First-principles data

SiN:H glass (40 at.% Si, 55 at.% N and 5 at.% H, density 2.577 g/cm³) by r²SCAN+rVV10 (remark: a learned potential made the glass; the glass is under strong stress) -> optical relative permittivity ε_opt 3.93, zero-frequency dielectric constant 8.03
Zn23Ge12.3Sn5.7O59 glass by r²SCAN+rVV10 (remark: a learned potential made the glass) -> optical relative permittivity ε_opt 3.74, zero-frequency dielectric constant 12.4